formula & symmetry & system & method & remark & result & experiment \\
\hline
CoBiTe & Pmn2$_{1}$, #31 & - & DFT-LDA & - & average volume per atom 21 Å³/atom & - \\
Ti2Rh & I4/mmm & - & GGA-PBEsol & without LO-TO splitting & highest-frequency Γ mode without LO–TO splitting 346 cm^-1 & - \\
TaMoZn$_{4}$ & F$\bar{4}$3m, #216 & - & SevenNet-0 (machine-learned potential) & - & average volume per atom 15 Å³/atom & - \\
BiNbO$_{4}$ & C2/c, #15 & +2% isotropic strain within the (001) plane & LC-ωPBE & - & theoretical E$_{g}$ 9.0 eV & unstrained BiNbO4 (phase not stated): band gap 2.6 eV \\
TiNiCuAl & F$\bar{4}$3m, #216 & -0.5% isotropic strain within the (001) plane & HSE06 hybrid DFT & without LO-TO splitting & highest-frequency Γ mode without LO–TO splitting 314 cm^-1 & - \\
HfO2 & Pca21 & -3% biaxial strain in the (001) plane & GGA-PBEsol & - & theoretical minimum direct band gap 4.327 eV & unstrained HfO2 (phase not stated): smallest direct gap 5.9 eV \\
Cd$_{3}$Mg$_{2}$SSe$_{4}$ & R3m, #160 & - & HSE06 hybrid DFT & - & average volume per atom 27 Å³/atom & - \\
MgYCu$_{4}$ & F$\bar{4}$3m, #216 & constrained to the MgYCo$_{4}$ lattice & HSE06 hybrid DFT & - & DOS within ~0.2 eV of E$_{F}$ 0.365 states/eV per atom & - \\
Rb$_{2}$MgHgF$_{6}$ & Fm$\bar{3}$m, #225 & - & GGA-PBEsol & - & bulk modulus 65 GPa & - \\
ScClBr$_{2}$ & C2/m, #12 & - & rVV10 & - & theoretical E$_{g}$ 2.6 eV & - \\
Ta$_{3}$Au & Pm$\bar{3}$n, #223 & constrained to the Hf$_{3}$Au lattice & HSE06 hybrid DFT & - & theoretical E$_{g}$ 0.0 eV & unstrained Ta3Au (A15, Pm-3n): band gap 0 eV (a metal, no gap) \\
Cd$_{3}$Zn$_{2}$Te$_{5}$ & R3m, #160 & +3% uniaxial strain parallel to [11$\bar{2}$0] & r2SCAN meta-GGA & - & elastic strain energy 4.029 meV/atom; stress along the uniaxial loading direction (positive for tension) 1.309 GPa & - \\
Ca2Pd3Si & R-3m & - & WC & - & DOS within ~0.2 eV of E$_{F}$ 0.326 states/eV per atom & - \\
Ta2MoCO2 & Pm & - & AM05 & - & DOS within ~0.2 eV of E$_{F}$ 0.511 states/eV per atom & - \\
Bi$_{5}$SbO$_{8}$S & P1, #1 & - & GGA-PBEsol & - & average distance from Sb to its 5 nearest neighbors 2.279 angstrom & - \\
FeMn$_{4}$ & I4/m, #87 & under 12 GPa & DFT-LDA & - & DOS within ~0.4 eV of E$_{F}$ 1.196 states/eV per atom; maximum local spin moment 1.346 Bohr magnetons & - \\
WMoIrRu & Pmmm & - & r2SCAN+SOC & - & DOS within ~0.2 eV of E$_{F}$ 0.739 states/eV per atom; mean carrier speed at the Fermi energy 6.038 10⁵ m/s & - \\
Rb$_{2}$LaBiS$_{4}$ & P2/m, #10 & - & GGA-PBEsol & - & bulk modulus 41 GPa & - \\
In$_{2}$AlAsSb$_{2}$ & Imm2, #44 & - & HSE06 hybrid DFT & - & theoretical E$_{g}$ 0.6 eV & - \\
MnCoTe & F$\bar{4}$3m, #216 & - & DFT-LDA & - & net magnetization 1.3 μB per atom & - \\
BaAu$_{2}$O$_{2}$ & I4$_{1}$/amd, #141 & - & HSE06 hybrid DFT & - & average volume per atom 19 Å³/atom & - \\
CoGa$_{2}$ & P4/mmm, #123 & - & rev-vdW-DF2 & - & theoretical E$_{g}$ 0.0 eV & - \\
thortveitite-type In2Ge2O7 & C2/m & +2.4% shear strain between [100] and [010] & DD-RSH-CAM & - & theoretical E$_{g}$ 5.6 eV & unstrained In2Ge2O7 (C2/m): band gap 4.43 eV \\
GaAl$_{3}$As$_{2}$Sb$_{2}$ & P3m1, #156 & - & PET-OMat-S (machine-learned potential) & - & lowest optical phonon frequency at Γ (imaginary shown as negative) 41.25 cm^-1 & - \\